Computed values

We ran r2SCAN+rVV10 on a substitutional Ag impurity at the Cu site (site 2 of 2) in Cu3Zn (I4/mmm) (1 out of 24) and found that its density of states N(E) averaged over approximately E_F ± 0.4 eV is 0.262 states/eV per atom. When the (0 1 0) surface of SnSi3CGe3 (Amm2) (16.5 Å thick film) is calculated with DFT-HSE06, the calculated band gap is 0.00 eV. We ran DFT-r2SCAN on a neutral Ag vacancy (site 1 of 2) in MgAg6Al (P-6m2) (cell size N_atoms = 24) and found that its average outward displacement of the defect's nearest neighbors is -0.034 angstrom and its displacement d_max of the most displaced host atom is 0.093 angstrom. We ran r2SCAN+rVV10 on the (10-10) surface of Y2Zn6Ge3 (P-62m) (12.9 Å film) and found that its work function Φ is 3.90 eV. When the (0 0 1) surface of SrMgGe (Pnma) (12.7 Å thick film) is calculated with r2SCAN+D3(BJ), the E_vac − E_CBM is 2.12 eV. When Ni8Al (I4/mmm) is calculated with EAM (force field), the average volume per atom is 10.9 Å³ per atom. We ran SevenNet-0 (machine-learned potential) on Ti3VPd8 (C2/m) and found that its bulk modulus K is 166 GPa. When neutral interstitial H in Fe4CoNi3B4 (Amm2) (cell size N_atoms = 36) is calculated with DFT-r2SCAN, the displacement d_max of the most displaced host atom is 0.066 angstrom. When a substitutional Cu impurity at the Cd site (site 3 of 3) in Cd3Ga2HfO8 (P1) (1 out of 6) is calculated with HISS, the calculated largest spacing between adjacent energy levels near the Fermi level is 3.633 eV, the calculated gap between the highest occupied and lowest unoccupied levels is 3.633 eV, the total magnetic moment per cell is 1 Bohr magnetons and the maximum local spin moment is 0.809 Bohr magnetons. We ran DFT-r2SCAN on a neutral C-on-Cl antisite in RbNiC2N2Cl (I4/mmm) (cell size N_atoms = 28) and found that its average outward displacement of the defect's nearest neighbors is -1.243 angstrom and its displacement d_max of the most displaced host atom is 1.243 angstrom. When a substitutional Fe impurity at the Co site (12-fold site) in γ′-Co4N (1 out of 32) is calculated with PBEsol+DMFT, the maximum long-time d-shell magnetic moment in the paramagnetic phase is 2.870 Bohr magnetons and the largest instantaneous d-shell magnetic moment is 2.998 Bohr magnetons. We ran CHGNet 0.3.0 (machine-learned potential) on Cd9SnSe8 (Cm) (middle pair) and found that its pairwise interaction energy ΔE_int (positive = repulsive) is 0.021 eV. We ran r2SCAN0 on a neutral Li vacancy (site 6 of 6) in Li6CuB4O10 (P1) (cell size N_atoms = 42) (remark: doubtful) and found that its calculated largest spacing between adjacent energy levels near the Fermi level is 3.278 eV. When MnCo2Ge (Fm-3m) is calculated with PBEsol+DMFT, the maximum long-time d-shell magnetic moment in the paramagnetic phase is 3.367 Bohr magnetons and the largest instantaneous d-shell magnetic moment is 3.553 Bohr magnetons. When the (0 0 1) surface of HfNbSn (I4/mmm) (7.6 Å thick film) is calculated with BEEF-vdW (remark: doubtful: it includes the strain energy of another functional's geometry), the specific surface energy is 1.14 J/m2. When PuGa6 (P4/nbm) is calculated with OFR2 (remark: not the ground state), the density of states N(E) averaged over approximately E_F ± 0.4 eV is 0.852 states/eV per atom, the DOS spin polarization near E_F is 68.31 % and the maximum local spin moment is 5.153 Bohr magnetons. We ran DFT-HSE06 on a substitutional P impurity at the Sb site (site 2 of 4) in ordered AlAs0.375Sb0.625 (Pm) (1 out of 20) and found that its calculated largest spacing between adjacent energy levels near the Fermi level is 1.417 eV and its calculated gap between the highest occupied and lowest unoccupied levels is 1.417 eV. When a neutral Te vacancy in Mo2SSe2Te (P3m1) (24-atom cell) is calculated with DFT-HSE06, the calculated largest spacing between adjacent energy levels near the Fermi level is 0.840 eV and the calculated gap between the highest occupied and lowest unoccupied levels is 0.840 eV. We ran SCAN+rVV10 on the (11-20) surface of TiNbAl (P63/mmc) (9.2 Å thick film) and found that its density of states N(E) averaged over approximately E_F ± 0.2 eV is 0.913 states/eV per atom. We ran SCAN+rVV10 on a neutral Hf vacancy (site 2 of 4) in Hf4Ti2CN5 (P1) (cell size N_atoms = 24) and found that its density of states N(E) averaged over approximately E_F ± 0.4 eV is 0.267 states/eV per atom. We ran r2SCAN+rVV10 on a neutral Sc vacancy in Sc4FeRh3 (I4/mmm) (32-atom cell, from the pure elements) (remark: doubtful: the cells may be in different spin or electronic states, so their differences needn't come from the stated change) and found that its formation energy E_f is 3.37 eV. When the (1 0 1) surface of Ti2Ru3Ga (P4/mmm) (11.5 Å thick film) is calculated with vdW-DF-C09, the density of states N(E) averaged over approximately E_F ± 0.2 eV is 0.508 states/eV per atom. We ran DFT-PBEsol on a substitutional Y impurity at the Sr site in SrAg5 (F-43m) (1 out of 4) and found that its density of states N(E) averaged over approximately E_F ± 0.4 eV is 0.440 states/eV per atom. We ran vdW-DF-C09 on B11 TiAu and found that its density of states N(E) averaged over approximately E_F ± 0.4 eV is 0.595 states/eV per atom. We ran DFT-PBEsol on a substitutional P impurity at the Si site in a sheet of SiC (doped with 6.25% phosphorus) and found that its ionization potential (IP) is 3.21 eV. When the (11-20) surface of InAl3P2Sb2 (R3m) (10.5 Å thick film) is calculated with vdW-DF2, the ionization potential (IP) is 5.35 eV. When a film with its surfaces parallel to the (11-20) planes of NiF3 (≈10 Å thick, F → Br substitution at the outermost F sites) is calculated with DFT-PBEsol, the total magnetic moment per atom is 0.41 μB per atom. We ran DFT-r2SCAN on a substitutional Zn impurity at the Al site in Sc6Al2CN (I4/mmm) (1 out of 6) and found that its substitutional energy is 0.57 eV. We ran DFT-PBEsol on a neutral Al-on-Ni antisite (6-fold site) in Ni2CuAl5 (R3m) (32 atoms per supercell, pure elements as reference) and found that its formation energy E_f is 1.20 eV. When La5Rh2Bi (Fmmm) is calculated with AM05, the calculated gap between the highest occupied and lowest unoccupied levels is 0.000 eV. We ran HSE12s+SOC on the (110) surface of Ga2AsBi (I-42d) (6.4 Å film) and found that its calculated band gap is 0.25 eV. We ran r2SCAN+SOC on a neutral Ag-on-In antisite in CaAuAgIn (F-43m) (32-atom cell) and found that its density of states N(E) averaged over approximately E_F ± 0.4 eV is 0.363 states/eV per atom.